Simulation summary

CH3C(CH3)NCCH2* → CH3CCH3* + CH2CN* step on the Ni/Si-terminated NiSi(010) slab (bulk axes ordered b < a < c) by r²SCAN+rVV10//rev-vdW-DF2 (remark: not checked against measurements) => reaction energy for separately adsorbed reactants and products -0.28 eV
surface reaction Si3H8* → SiH3SiH2SiH2* + H* over CoSi(100) (Co/Si termination) at an iPr-dad coverage of 0.6 per nm², 1.56 nm² cell, iPr-dad: 1,4-diisopropyl-1,4-diazabutadiene by optB88-vdW//rev-vdW-DF2 (remark: not checked against measurements; an adsorbate has partly split; an adsorbed state may be short-lived; it may split as it lands) => reaction energy for separately adsorbed reactants and products -0.38 eV
Si(111), with one H on each top Si atom, etch step (*Si)2SiI2 + HI(g) → (*Si)SiI3 + *SiH (HI breaking the Si-Si back bond; once the site has reacted with 1 HI), 1.15 nm² cell by rev-vdW-DF2//r²SCAN+rVV10 (remark: not checked against measurements; other bonds change too) => energy change on forming the product from the separated reactants 1.12 eV
β-PbF2(111), ligand transfer F* + AlCl(CH3)2 → Cl* + AlF(CH3)2, which hands Cl to a top Pb atom (originally bonded to 7 F), 1.35 nm² cell by r²SCAN+rVV10 (remark: not checked against measurements; may include a rearrangement of the surface) => ΔEr from the lowest-energy bound state found to the separated products 1.82 eV
C6H6* → c-[CCHCHCHCHCH]* + H* step on the Rh(100) slab by optB88-vdW//rev-vdW-DF2 (remark: not checked against measurements) => reaction energy for separately adsorbed reactants and products 0.97 eV
Al(CH3)2Cl* + ZrF4* → Al(CH3)2ClF* + ZrF3* on the Al-terminated D023 ZrAl3(110) surface by optB88-vdW//rev-vdW-DF2 (remark: this method puts whole depositions too far uphill) => reaction energy for separately adsorbed reactants and products 0.48 eV
reaction ScI* → Sc* + I* on Sc/Si-terminated ScSi(010) (axes c < a < b) by r²SCAN+rVV10//rev-vdW-DF2 (remark: this method puts whole depositions too far uphill) => reaction energy for separately adsorbed reactants and products 0.53 eV
the reaction Al(N(CH3)2)3F* → Al(N(CH3)2)2F* + N(CH3)2* on Al/Ru-terminated RuAl(110) by r²SCAN+rVV10//rev-vdW-DF2 (remark: this method puts whole depositions too far uphill; the slab's lower magnetic state isn't used) => reaction energy for separately adsorbed reactants and products -0.45 eV
anatase-TiO2 (101) surface without adsorbates, reaction ZnEt* → Zn* + Et* (further dissociation; following ZnEt2 → ZnEt* + Et*; the grafted Zn is bonded to two O of the surface), 1.16 nm² surface cell by RPBE//r²SCAN+rVV10 (remark: not checked against measurements) => energy change of the reaction 1.76 eV, reaction energy to the product at the most stable site found 1.56 eV
hydroxylated α-Al2O3(0001), with 15.3 bridging OH per nm², reaction O-H* + (O)2Si(OEt)2* → (O)3Si(OEt)* + EtOH (later ligand exchange; following O-H* + Si(OEt)4 → O-Si(OEt)3* + EtOH and then O-H* + O-Si(OEt)3* → (O)2Si(OEt)2* + EtOH; the grafted Si is bonded to two O of the surface), 1.37 nm² supercell by r²SCAN+rVV10 (remark: not checked against measurements) => reaction energy to the separated products 1.12 eV, ΔE_rxn to the separated products at the best site found 1.00 eV, reaction energy to the adsorbed products, before desorption 0.61 eV, energy cost of releasing the product molecule from the surface into the gas phase 0.51 eV
the reaction acac* → CH3C(O)CHC(CH2)O* + H* on Al-terminated NiAl(100), acac: acetylacetonate by r²SCAN+rVV10//rev-vdW-DF2 (remark: not checked against measurements) => reaction energy for separately adsorbed reactants and products -0.97 eV
CH3CH(CH2)CH3 ligand loss from Al(CH3CH(CH2)CH3)F* to give AlF* and CH3CH(CH2)CH3* on the Al-terminated (10-11) surface of Ni2Al3 by RPBE//rev-vdW-DF2 (remark: this method puts whole depositions too far uphill) => reaction energy for separately adsorbed reactants and products -0.41 eV
the reaction Al(CH3)3* → Al(CH3)2* + CH3* on Al/Rh-terminated RhAl(110) precovered with 5.9 Cl per nm², 1.01 nm² cell by r²SCAN+rVV10//rev-vdW-DF2 (remark: this method puts whole depositions too far uphill; the layer rearranges into a higher form than its reference, and a lower one may exist) => reaction energy for separately adsorbed reactants and products -0.37 eV
cleavage of cyclo[CH(SiCl)CHCHCHCH]* to cyclo[CH(Si)CHCHCHCH]* + Cl* on HfSi(210), Si termination, with axis lengths b < c < a by r²SCAN+rVV10//rev-vdW-DF2 (remark: not checked against measurements) => reaction energy for separately adsorbed reactants and products 0.17 eV
Si0.5Ge0.5(100)-(2×1) slab with every dimer atom bonded to a single Cl, etch step Cl(g) → Cl (on its neighbour Si), with the surface's Ge-Si parted (the first reaction of Cl• near the Ge-Si dimer bond of (*Si)2(*SiCl)GeCl), near the site: one Si atom starts bonded to Cl at 2.04, Ge at 2.38, Ge at 2.39, Ge at 2.46 Å, 1.22 nm² cell by r²SCAN+rVV10 (remark: not checked against measurements; a structure isn't fully relaxed; its electronic state is in doubt; one random arrangement of the alloy; without the halogen atom's spin-orbit coupling) => energy of the product relative to the separated reactants -1.67 eV
the reaction CuI* → Cu* + I* on Al/Cu-terminated η2-CuAl(001) (axes b < c < a) by r²SCAN+rVV10//rev-vdW-DF2 (remark: this method puts whole depositions too far uphill) => reaction energy for separately adsorbed reactants and products 0.51 eV
bare MgO(100), ligand transfer O* + Hacnac → O-H* + acnac* (acnac = 4-iminopent-2-en-2-olate), which hands acnac to a top Mg atom (originally bonded to 5 O), 1.41 nm² cell by rev-vdW-DF2//r²SCAN+rVV10 (remark: not checked against measurements; the ligand ends on another atom) => energy of the product relative to the separated reactants -0.63 eV
(10-10) face of AlN with one F adsorbed on each topmost Al site and one H on each topmost N site, etch step *Al + *NH2 + HBr(g) → *Al-Br + NH3(g) (HBr turning NH2 into NH3; once the site has reacted with 1 HBr), 0.93 nm² surface cell by r²SCAN+rVV10 (remark: not checked against measurements; other bonds change too; the reference surface relaxed to a lower form) => ΔE on going from isolated reactants to isolated products at the preferred site among those tested 0.50 eV
reaction Ti(NH3)CpCl* → Ti(NH2)CpCl* + H* on N/Ti-terminated TiN(100) by r²SCAN+rVV10//rev-vdW-DF2 (remark: this method puts whole depositions too far uphill) => reaction energy for separately adsorbed reactants and products -0.72 eV
bond cleavage in H2O* to yield OH* and H* on Ir(211) with an acetylacetonate adlayer of 1.6 ligands nm⁻², 1.82 nm² cell, acac: acetylacetonate by rev-vdW-DF2 (remark: not checked against measurements; the layer rearranges into a lower form than its reference; the layer has a lower arrangement that the search missed; the search may have missed a lower arrangement of the layer) => reaction energy for separately adsorbed reactants and products -0.52 eV
reaction HfCp2(NH)Cl2* → Hf(HCl)Cp2NCl* on Hf/N-terminated HfN(100) by optB88-vdW//rev-vdW-DF2 (remark: this method puts whole depositions too far uphill) => reaction energy for separately adsorbed reactants and products 2.67 eV
elementary step CH3OH* → CH3O* + H* on the Ru(10-15) surface precovered by 2.4 Me-amd nm⁻², 1.69 nm² cell, Me-amd: N,N'-dimethylacetamidinate by rev-vdW-DF2 (remark: not checked against measurements) => reaction energy for separately adsorbed reactants and products -0.55 eV
a-SiBCN containing 8 at.% H (Si28B24N54C8H10 cell), reaction B-N + HBr → B-Br + H-N of one molecule with one B-N bond, one site selected for a low-lying product, d(B–N) = 1.47 Å, ∠B–N–B = 96° and 118° involving this bond, attacked B with 3 N neighbors, leaving N with 3 B by r²SCAN+rVV10 (remark: this method missed its lab check on reaction energies; the glass is a bond-switching model; this glass's gap and easiest reactions may be those of defects; the attacked bond doesn't fully break) => energy of reaction from the separated gas molecule and glass, negative when energetically favored -1.95 eV
the reaction N(CH3)2* → CH3NCH2* + H* on Si-terminated Mo3Si(110) precovered with 8.9 C per nm², 1.35 nm² cell by rev-vdW-DF2 (remark: not checked against measurements; the surface itself rearranges; may include a further rebuilding of the surface) => reaction energy for separately adsorbed reactants and products 0.52 eV